CaY7Bi2Se6 in Fm-3m was studied in r2SCAN+rVV10, from the optical spectrum, where its Drude plasma frequency equals 3.99 eV.
Sr2TaO4 in I4/mmm was studied in r2SCAN, from the optical spectrum, where its Drude plasma frequency equals 3.06 eV.
CaLaC4 in P4/mmm was studied in r2SCAN, from the optical spectrum, where its Drude plasma frequency equals 4.42 eV.
Mo2C8O2NCl2F2 in Amm2 was studied in r2SCAN, from the optical spectrum, where its Drude plasma frequency equals 3.67 eV.
AgCuMgAlSe4 in I-4 (wavelength: 1064, thickness: 10) was studied in r2SCAN+rVV10, from the optical spectrum, where its Drude plasma frequency equals 1.84 eV.
Within r2SCAN, from the optical spectrum, Y7Cu2P3S5 in P3m1 is found to have a Drude plasma frequency of 3.35 eV.
Within r2SCAN, from the optical spectrum, Li2ZnGa in F-43m is found to have a Drude plasma frequency of 7.39 eV.
Within r2SCAN, from the optical spectrum, Mg2SiB2 in P-6m2 is found to have a Drude plasma frequency of 6.54 eV.
Within r2SCAN, from the optical spectrum, Sr7LaPt2 in Cmmm is found to have a Drude plasma frequency of 2.43 eV.
LiSc3O3N in Pm-3m (wavelength: 633, thickness: 10) was studied in PBEsol, from the optical spectrum, where its Drude plasma frequency equals 4.49 eV.
CuPb2 in P42/mnm was studied in r2SCAN, from the optical spectrum, where its Drude plasma frequency equals 6.73 eV.
Within r2SCAN, from the optical spectrum, B2 IrAl (wavelength: 633, thickness: 10) is found to have a Drude plasma frequency of 4.36 eV.
Co2Ti10N5I3 in P-4m2 (wavelength: 555, thickness: 200) was studied in PBEsol, from the optical spectrum, where its Drude plasma frequency equals 2.49 eV.
Within r2SCAN, from the optical spectrum, ordered Hf2.5Zr0.5N2 in C2/m is found to have a Drude plasma frequency of 3.60 eV.
Within r2SCAN, from the optical spectrum, Cs3Ge in P1 (wavelength: 555, thickness: 200) is found to have a Drude plasma frequency of 1.58 eV.
KTaO2F in P3121 was studied in r2SCAN, from the optical spectrum, where its Drude plasma frequency equals 3.71 eV.